Computed values

HSE06 ΔSCF on r2SCAN+rVV10 geometries predicts that an I atom (bonded to H, and to Hf of the surface) of intact adsorbed HI on hydroxylated monoclinic HfO<sub>2</sub>(-111) surface (2.3 terminal OH/nm², 2.3 bridging OH/nm²) (at a coverage of 0.76/nm²) (remark: its lab check passed, but had no case like this; at best metastable, as a reacted form is lower) has a core-level I 3d5/2 binding energy (from the vacuum level of the adsorbate-free surface, calibrated to one measured line) of 626.36 eV.

r2SCAN ΔSCF on r2SCAN+rVV10 geometries predicts that an I atom (in H2ISi; bonded to Si, and to Si of the surface) of reacted SiH2I2 (split into H2ISi (on N and Si) and I (on Si)) on beta-Si<sub>3</sub>N<sub>4</sub> (0001) (clean surface) (at a coverage of 0.67/nm²) (remark: its lab check passed, but had no case like this; the surface is metastable, as it has a lower form; other products may be lower) has a core-level I 3d5/2 binding energy (from the vacuum level of the adsorbate-free surface, calibrated to one measured line) of 626.57 eV.